Calculated properties

Compound & System & Method & Remark & Result \\
\hline
breaking of the Si-N bond by HF$_2$⁻(aq) in SiN_x modeled as the cluster SiF$_3$-NHSiH$_3$ & microsolvated by 4 extra waters, 1 mol/L etchant, associative route & ωB97M-V/SMD//B3LYP-D4 & this method missed its lab check & complexation free energy at 25 °C (reactant complex minus separated reactants) 25.3 kJ mol⁻¹; relative Gibbs energy of intermediate 1 (adduct, 25 °C, separated reactants = 0) -19.7 kJ mol⁻¹; ΔG of the second intermediate vs. separated reactants (adduct, 25 °C) -5.5 kJ mol⁻¹; ΔG(separated reactants → adduct IM3) at 25 °C -55.6 kJ mol⁻¹; relative Gibbs free energy of transition state 4 at 25 °C (Si–N bond cleavage and H transfer, separated reactants = 0) -28.4 kJ mol⁻¹; G(product complex) − G(separated reactants) at 25 °C -73.9 kJ mol⁻¹ \\
the aqueous cleavage of the Ge-H bond of Ge(SiH3)3-H (a cluster model of SiGe) by F⁻ with NH4⁺ & 3 further explicit waters, etchant at 1 mol/L, its parts already together, direct path with no adduct & ωB97M-V/SMD//B3LYP-D4 & this method missed its lab check & complexation free energy at 25 °C (reactant complex minus separated reactants) 27.8 kJ mol⁻¹; ΔG(separated reactants → TS) at 25 °C for Ge–H rupture accompanied by Ge–F formation and H transfer 152.4 kJ mol⁻¹; G(product complex) − G(separated reactants) at 25 °C 61.5 kJ mol⁻¹ \\
HCl-mediated oxidation of the Si-H linkage of cluster SiH(GeH$_3$)$_2$-H (SiGe model) by H$_2$O$_2$ in H2O & extra explicit H2O: 3, etchant: 1 M and preassociated, oxidation: single-step & ωB97M-V/C-PCM//B3LYP-D4 & this method missed its lab check & complexation free energy at 25 °C (reactant complex minus separated reactants) 51.2 kJ mol⁻¹; G(product complex) − G(separated reactants) at 25 °C -395.5 kJ mol⁻¹ \\
aqueous-phase scission of the tantalum–oxygen bond in TaO(OH)$_2$-OTaO(OH)$_2$ (a molecular model for Ta$_2$O$_5$) by the OH⁻ ion & microsolvated by 6 additional H2O, c(etchant) = 1 mol/L, bond hydrolysis & ωB97M-V/SMD//B3LYP-D4 & this method missed its lab check; includes the metal's uptake of water; the metal may hold too few waters; forms with a further bridge, which can be much lower, were left out & complexation free energy at 25 °C (reactant complex minus separated reactants) -159.9 kJ mol⁻¹; free energy barrier to Ta–O bond breaking measured from the isolated reactants at 25 °C -101.4 kJ mol⁻¹; G(product complex) − G(separated reactants) at 25 °C -124.7 kJ mol⁻¹ \\
the aqueous oxidation of the Ge-Si bond of GeH2F-SiH3 (a cluster model of SiGe) by H2O2 & 3 further explicit waters, etchant at 1 mol/L, multistep oxidation & ωB97M-V/C-PCM//B3LYP-D4 & this method missed its lab check & complexation free energy at 25 °C (reactant complex minus separated reactants) 19.8 kJ mol⁻¹; ΔG(INT) vs. separated reactants (bond intact, 25 °C) 76.8 kJ mol⁻¹; Gibbs energy of the second transition state relative to the separated reactants (Ge-O forms, Ge-Si breaks and O-O breaks, 25 °C) 111.5 kJ/mol; G(product complex) − G(separated reactants) at 25 °C -431.2 kJ mol⁻¹ \\
Sc–O bond cleavage in ScF$_2$(H$_2$O)-OSc(OH)$_2$(H$_2$O) (a cluster model of Sc$_2$O$_3$) by H$_3$PO$_4$ in aqueous solution & 3 added explicit waters, c(etchant) = 1 mol/L, via initial addition of the new group to the metal & ωB97M-V/SMD//B3LYP-D4 & this method missed its lab check; includes the metal's uptake of water; the metal may hold too few waters; forms with a further bridge, which can be much lower, were left out & complexation free energy at 25 °C (reactant complex minus separated reactants) -122.0 kJ mol⁻¹; Gibbs free energy of the first transition state (Sc-O bond formation) relative to the separated reactants at 25 °C -110.8 kJ mol⁻¹; Gibbs free energy of the first intermediate (bond intact, new non-water ligand on the metal) relative to the separated reactants at 25 °C -161.6 kJ mol⁻¹; G$_{rel}$ of intermediate 2 after coordination of a new non-water ligand to the metal and before bond cleavage (25 °C, reference: separated reactants) -129.1 kJ mol⁻¹; Gibbs energy ΔG of the Sc–O bond-breaking transition state TS3 at 25 °C referenced to infinitely separated reactants -115.3 kJ mol⁻¹; G(product complex) − G(separated reactants) at 25 °C -123.0 kJ mol⁻¹ \\
aqueous-phase oxidation of SiH$_2$(SiH$_3$)-SiH$_3$ (a model cluster for silicon) by HO$_2$⁻ at the Si-Si bond & stepwise oxidative pathway, 1 M etchant, 4 added explicit waters & PBE0-D3(BJ)/SMD//B3LYP-D4 & this method missed its lab check & complexation free energy at 25 °C (reactant complex minus separated reactants) 20.7 kJ mol⁻¹; Gibbs free energy of the first transition state (Si-O bond formation) relative to the separated reactants at 25 °C 37.5 kJ mol⁻¹; ΔG(INT) vs. separated reactants (bond intact, 25 °C) 21.4 kJ mol⁻¹; ΔG(25 °C) for separated reactants → TS2 (Si–Si and O–O cleavage with Si–O formation and H transfer) 50.8 kJ mol⁻¹; G(product complex) − G(separated reactants) at 25 °C -470.8 kJ mol⁻¹ \\
silicon nitride Si-N scission by HF$_2$⁻ with NH$_4$⁺ (aqueous, cluster model Si(NHSiH$_3$)(NH$_2$)$_2$-NHSiH$_3$) & 3 more waters included explicitly, 1 mol dm⁻³ etchant with its components already associated, proceeds associatively & ωB97M-V/SMD//B3LYP-D4 & this method missed its lab check & complexation free energy at 25 °C (reactant complex minus separated reactants) 16.4 kJ mol⁻¹; Gibbs free energy of the first transition state (Si-F bond formation) relative to the separated reactants at 25 °C 17.1 kJ mol⁻¹; relative Gibbs energy of intermediate 1 (adduct, 25 °C, separated reactants = 0) -44.6 kJ mol⁻¹; relative Gibbs energy of TS2 (hydrogen transfer, 25 °C, separated reactants as zero) -24.6 kJ mol⁻¹; ΔG of the second intermediate vs. separated reactants (adduct, 25 °C) -29.3 kJ mol⁻¹; Gibbs free energy of TS3 (Si-F bond formation) relative to the separated reactants at 25 °C -3.8 kJ mol⁻¹ \\
oxidation of the Ge–Ge bond in the germanium cluster model Ge(OH)F$_2$–GeH$_3$ by HO$_2$⁻ in aqueous solution & stepwise oxidative pathway, 1 M etchant, 3 added explicit waters & PBE0-D3(BJ)/SMD//B3LYP-D4 & this method missed its lab check & complexation free energy at 25 °C (reactant complex minus separated reactants) -10.8 kJ mol⁻¹; ΔG‡ of the first step (concerted Ge–O formation and Ge–Ge cleavage) measured from the separated reactants at 25 °C 26.1 kJ mol⁻¹; intermediate-state free energy ΔG measured from the separate reactants at 25 °C (bond ruptured, nothing bound in its place) -22.1 kJ mol⁻¹; Gibbs energy of the second transition state relative to the separated reactants (Ge-O forms and O-O breaks, 25 °C) 41.6 kJ/mol; G(product complex) − G(separated reactants) at 25 °C -401.7 kJ mol⁻¹ \\
cleavage of the Si–Br bond in the Si(SiH$_3$)$_3$–Br cluster model of halogen-etched silicon by OH⁻ in aqueous solution & 6 extra explicit H2O, [etchant] = 1 M, direct route, no adduct & r2SCAN-D4/SMD//B3LYP-D4 & this method missed its lab check & complexation free energy at 25 °C (reactant complex minus separated reactants) 31.4 kJ mol⁻¹; G(product complex) − G(separated reactants) at 25 °C -81.8 kJ mol⁻¹ \\
H$_3$PO$_4$-promoted aqueous hydrolysis of the Si–H bond in a Si(SiH$_3$)F$_2$-H cluster representing silicon & microsolvated by 3 extra waters, 1 mol/L etchant, associative route & r2SCAN-D4/SMD//B3LYP-D4 & this method missed its lab check & complexation free energy at 25 °C (reactant complex minus separated reactants) 14.2 kJ mol⁻¹; ΔG‡(TS1) vs. separated reactants (Si–O formation + H transfer, 25 °C) 44.0 kJ mol⁻¹; ΔG(separated reactants → intermediate adduct) at 25 °C 26.9 kJ mol⁻¹; ΔG$_{TS2}$ (Si-H breaking + H transfer, T = 25 °C, relative to the free reactants) 45.4 kJ mol⁻¹; G(product complex) − G(separated reactants) at 25 °C -82.3 kJ mol⁻¹ \\
aqueous wet-etch step in which water breaks the Si-F bond of the post-halogen-etch silicon model cluster Si(SiH$_3$)$_3$-F & +4 explicit H2O, pure H2O, associative & r2SCAN-D4/SMD//B3LYP-D4 & this method missed its lab check & complexation free energy at 25 °C (reactant complex minus separated reactants) 24.5 kJ mol⁻¹; relative Gibbs energy of intermediate 1 (adduct, 25 °C, separated reactants = 0) 35.9 kJ mol⁻¹; ΔG of the second intermediate vs. separated reactants (adduct, 25 °C) 67.6 kJ mol⁻¹; G(product complex) − G(separated reactants) at 25 °C 23.8 kJ mol⁻¹ \\
aqueous-phase scission of the germanium–oxygen bond in Ge(OGeH$_3$)$_2$(OH)-OGeH$_3$ (a molecular model for GeO$_2$) by the HF$_2$⁻ ion & microsolvated by 3 extra waters, 1 mol/L etchant, associative route & LC-ωPBE-D3(BJ)/SMD//B3LYP-D4 & this method missed its lab check & complexation free energy at 25 °C (reactant complex minus separated reactants) 19.9 kJ mol⁻¹; Gibbs free energy of the first transition state (Ge-F bond formation) relative to the separated reactants at 25 °C 44.6 kJ mol⁻¹; relative Gibbs energy of intermediate 1 (adduct, 25 °C, separated reactants = 0) 25.8 kJ mol⁻¹; ΔG of the second intermediate vs. separated reactants (adduct, 25 °C) 26.0 kJ mol⁻¹; G(product complex) − G(separated reactants) at 25 °C 7.6 kJ mol⁻¹ \\
the aqueous cleavage of the Si-O bond of Si(OH)3-OH by HF2⁻ & 6 further explicit waters, etchant at 1 mol/L, associative path & r2SCAN-D4/SMD//B3LYP-D4 & this method missed its lab check & complexation free energy at 25 °C (reactant complex minus separated reactants) 8.3 kJ mol⁻¹; Gibbs free energy of the first transition state (Si-F bond formation) relative to the separated reactants at 25 °C 45.3 kJ mol⁻¹; relative Gibbs energy of intermediate 1 (adduct, 25 °C, separated reactants = 0) 33.1 kJ mol⁻¹; ΔG of the second intermediate vs. separated reactants (adduct, 25 °C) 19.9 kJ mol⁻¹; Gibbs energy ΔG of the Si–O bond-breaking transition state TS3 at 25 °C referenced to infinitely separated reactants 26.0 kJ mol⁻¹; G(product complex) − G(separated reactants) at 25 °C -10.4 kJ mol⁻¹ \\
aqueous cleavage of the Si-O bond of SiF-O at a bridgehead of the cage Si(OSiH2O)3SiH (a cluster model of SiO2) by HF & microsolvated by 3 extra waters, 1 mol/L etchant, associative route & r2SCAN-D4/SMD//B3LYP-D4 & this method missed its lab check & complexation free energy at 25 °C (reactant complex minus separated reactants) 35.7 kJ mol⁻¹; ΔG‡(TS1) vs. separated reactants (Si–F formation + H transfer, 25 °C) 53.1 kJ mol⁻¹; relative Gibbs energy of intermediate 1 (adduct, 25 °C, separated reactants = 0) 33.9 kJ mol⁻¹; ΔG of the second intermediate vs. separated reactants (adduct, 25 °C) 37.0 kJ mol⁻¹; Gibbs energy ΔG of the Si–O bond-breaking transition state TS3 at 25 °C referenced to infinitely separated reactants 39.8 kJ mol⁻¹; G(product complex) − G(separated reactants) at 25 °C 7.8 kJ mol⁻¹ \\
Ga–As bond cleavage in Ga(OH)$_2$(H$_2$O)-AsH$_2$ (a cluster model of GaAs) by HF in aqueous solution & 2 added explicit waters, c(etchant) = 1 mol/L, via initial addition of the new group to the metal & LC-ωPBE-D3(BJ)/SMD//B3LYP-D4 & this method missed its lab check; includes the metal's uptake of water; the metal may hold too few waters & complexation free energy at 25 °C (reactant complex minus separated reactants) -4.9 kJ mol⁻¹; Gibbs energy of the first transition state relative to the separated reactants (Ga-F forms, Ga-O breaks and 2 H transfers, 25 °C) 35.5 kJ/mol; Gibbs free energy of the first intermediate (bond intact, new non-water ligand on the metal) relative to the separated reactants at 25 °C -19.7 kJ mol⁻¹; ΔG(TS2, 3 H transfers) vs. separated reactants at 25 °C 42.1 kJ mol⁻¹; G$_{rel}$ of intermediate 2 after coordination of a new non-water ligand to the metal and before bond cleavage (25 °C, reference: separated reactants) 0.5 kJ mol⁻¹; G(product complex) − G(separated reactants) at 25 °C -10.1 kJ mol⁻¹ \\
oxidation of the Si–Ge bond in SiH$_2$(OH)-GeH$_3$ (a cluster model of SiGe) by aqueous H$_2$O$_2$ in the presence of HF & microsolvated by 3 additional waters, 1 M etchant with its components preassociated, oxidation via a stepwise route & LC-ωPBE-D3(BJ)/SMD//B3LYP-D4 & this method missed its lab check & complexation free energy at 25 °C (reactant complex minus separated reactants) 16.7 kJ mol⁻¹; G(TS1) − ΣG(isolated reactants) at 25 °C (Si–O bond formation and 5 H transfers) 54.9 kJ mol⁻¹; ΔG(separated reactants → intermediate adduct) at 25 °C 32.6 kJ mol⁻¹; ΔG(TS2) vs. separated reactants, Ge–O bond forming, Si–Ge and O–O bonds breaking, 3 H transfers, T = 25 °C 103.1 kJ mol⁻¹; G(product complex) − G(separated reactants) at 25 °C -447.5 kJ mol⁻¹ \\
the aqueous cleavage of the Si-O bond of SiF3-OSn(OH)3 (a cluster model of a silicate of Sn) by H3PO4 & 3 further explicit waters, etchant at 1 mol/L, associative path & ωB97M-V/SMD//B3LYP-D4 & this method missed its lab check; includes the metal's uptake of water; the metal may hold too few waters; forms with a further bridge, which can be much lower, were left out & complexation free energy at 25 °C (reactant complex minus separated reactants) -51.3 kJ mol⁻¹; Gibbs free energy of the first transition state (Si-O bond formation) relative to the separated reactants at 25 °C -19.9 kJ mol⁻¹; relative Gibbs energy of intermediate 1 (adduct, 25 °C, separated reactants = 0) -49.8 kJ mol⁻¹; ΔG(TS2, 2 H transfers) vs. separated reactants at 25 °C -16.2 kJ mol⁻¹; ΔG of the second intermediate vs. separated reactants (adduct, 25 °C) -31.2 kJ mol⁻¹; Gibbs free energy of TS3 (Si-O bond formation) relative to the separated reactants at 25 °C -21.1 kJ mol⁻¹ \\
hydrolytic cleavage of the yttrium–oxygen bond of the Y$_2$O$_3$ model compound Y(OH)$_2$(H$_2$O)-OY(OH)$_2$(H$_2$O) by H2O in an aqueous medium & hydrolyzed in pure water, 3 more waters included explicitly & LC-ωPBE-D3(BJ)/SMD//B3LYP-D4 & this method missed its lab check; includes the metal's uptake of water; the metal may hold too few waters; forms with a further bridge, which can be much lower, were left out & complexation free energy at 25 °C (reactant complex minus separated reactants) -66.5 kJ mol⁻¹; free energy barrier to Y–O bond breaking measured from the isolated reactants at 25 °C -30.2 kJ mol⁻¹; G(product complex) − G(separated reactants) at 25 °C -40.4 kJ mol⁻¹ \\
TaO(OH)$_2$-NHTaO(OH)$_2$ + H$_3$O⁺ acid hydrolysis reaction (aq, Ta–N cleavage, cluster model of oxidized Ta nitride surface) & microsolvated by 3 additional H2O, c(etchant) = 1 mol/L, bond hydrolysis & r2SCAN-D4/SMD//B3LYP-D4 & this method missed its lab check; includes the metal's uptake of water; the metal may hold too few waters; forms with a further bridge, which can be much lower, were left out & complexation free energy at 25 °C (reactant complex minus separated reactants) -123.7 kJ mol⁻¹; free energy barrier to Ta–N bond breaking measured from the isolated reactants at 25 °C -81.3 kJ mol⁻¹; G(product complex) − G(separated reactants) at 25 °C -175.2 kJ mol⁻¹ \\
Si-N scission by HO$_2$⁻(aq) (no O-O scission in the anion, SiCN modeled as the cluster Si(CH$_3$)(NH$_2$)$_2$-NHSiH$_3$) & microsolvated by 3 extra waters, 1 mol/L etchant, associative route & ωB97M-V/SMD//B3LYP-D4 & this method missed its lab check & complexation free energy at 25 °C (reactant complex minus separated reactants) 13.8 kJ mol⁻¹; Gibbs free energy of the first transition state (Si-O bond formation) relative to the separated reactants at 25 °C 41.5 kJ mol⁻¹; relative Gibbs energy of intermediate 1 (adduct, 25 °C, separated reactants = 0) 39.1 kJ mol⁻¹; relative Gibbs energy of TS2 (hydrogen transfer, 25 °C, separated reactants as zero) 66.7 kJ mol⁻¹; ΔG of the second intermediate vs. separated reactants (adduct, 25 °C) 62.7 kJ mol⁻¹; G(product complex) − G(separated reactants) at 25 °C -14.7 kJ mol⁻¹ \\
Si–C bond cleavage by aqueous NH$_2$O⁻ in the low-k organosilicate cluster model Si(OH)$_2$F-CH$_3$ & microsolvated by 3 extra waters, 1 mol/L etchant, associative route & ωB97M-V/C-PCM//B3LYP-D4 & this method missed its lab check & complexation free energy at 25 °C (reactant complex minus separated reactants) -37.6 kJ mol⁻¹; Gibbs free energy of the first transition state (Si-O bond formation) relative to the separated reactants at 25 °C 8.5 kJ mol⁻¹; relative Gibbs energy of intermediate 1 (adduct, 25 °C, separated reactants = 0) -20.9 kJ mol⁻¹; ΔG(TS2, Si–O formation + H transfer) vs. separated reactants at 25 °C 68.6 kJ mol⁻¹; ΔG of the second intermediate vs. separated reactants (adduct, 25 °C) 51.4 kJ mol⁻¹; free-energy level of the third transition state relative to the separated reactants, Si-C bond scission with H transfer, 25 °C 114.0 kJ mol⁻¹ \\
aqueous cleavage of the Si-O bond of Si(OH)3-OCH3 (a cluster model of deposited SiO2) by water (helped by H3PO4) & microsolvated by 3 extra waters, 1 mol/L etchant, associative route & ωB97M-V/C-PCM//B3LYP-D4 & this method missed its lab check & complexation free energy at 25 °C (reactant complex minus separated reactants) 32.3 kJ mol⁻¹; ΔG‡(TS1) vs. separated reactants (Si–O formation + H transfer, 25 °C) 73.9 kJ mol⁻¹; ΔG(separated reactants → intermediate adduct) at 25 °C 71.4 kJ mol⁻¹; G(product complex) − G(separated reactants) at 25 °C 20.5 kJ mol⁻¹ \\
aqueous cleavage of the Si-O bond of SiF3-OAl(OH)3⁻ (a cluster model of a silicate of Al) by water & +3 explicit H2O, pure H2O, associative & PBE0-D3(BJ)/SMD//B3LYP-D4 & this method missed its lab check; includes the metal's uptake of water; the metal may hold too few waters; forms with a further bridge, which can be much lower, were left out & complexation free energy at 25 °C (reactant complex minus separated reactants) 3.6 kJ mol⁻¹; Gibbs free energy of the first transition state (Si-O bond formation) relative to the separated reactants at 25 °C 21.0 kJ mol⁻¹; relative Gibbs energy of intermediate 1 (adduct, 25 °C, separated reactants = 0) 11.8 kJ mol⁻¹; relative Gibbs energy of TS2 (hydrogen transfer, 25 °C, separated reactants as zero) 24.6 kJ mol⁻¹; ΔG of the second intermediate vs. separated reactants (adduct, 25 °C) 5.8 kJ mol⁻¹; relative Gibbs energy of the third transition state (hydrogen transfer, 25 °C, separated reactants = 0) 13.4 kJ mol⁻¹ \\